Simulation summary

According to HSE06 fit to orders, the iron vanadium oxide FeVO3 (space group R3c, No. 161) (transition: Néel) has a Néel temperature in the mean-field approximation from a fit to HSE06 energies of magnetic configurations of 579 K and a θ_CW (HSE06, fit to magnetic configurations) of -779 K.
At the HSE06 fit to orders level, NiFe3O5F (space group P21) (transition: Néel) shows a Néel temperature in the mean-field approximation from a fit to HSE06 energies of magnetic configurations of 898 K, a θ_CW (HSE06, fit to magnetic configurations) of -837 K, a spin-wave bandwidth (HSE06, total-energy mapping) of 104 meV and a magnon velocity from HSE06 energy mapping of 27.9 km s⁻¹.